With r²SCAN ΔSCF on r²SCAN+rVV10 geometries, we obtain for a surface Al atom (bonded to 5 O; 1.5 Å below the adsorbate-free surface's top heavy atom) beside intact adsorbed WF6 on clean α-Al2O3(0001) surface (adsorbate coverage of 0.73 per nm²) (remark: its lab check passed, but had no case like this; partly dissociated, with a bond stretched by over 18%; at best metastable, as a reacted form is lower; a bond of the surface opens) an Al 2p3/2 core-level shift with respect to the substrate line of 0.22 eV, an initial-state Al 2p3/2 chemical shift referenced to the substrate signal of 0.08 eV and a screening component of the substrate-referenced aluminum 2p3/2 binding-energy shift of 0.14 eV.